Compound; Symmetry; Method; Elastic tensor component C13 [GPa]; Elastic tensor component C33 [GPa]; Elastic tensor component C44 [GPa]; Poisson's ratio (Hill); Polycrystalline longitudinal sound velocity [km s⁻¹]; Speed of sound (shear waves, polycrystal) [km s⁻¹]
VPd; P4/mmm; PBEsol; 155.1; 360.1; 138.4; 0.291; 6.194; 3.361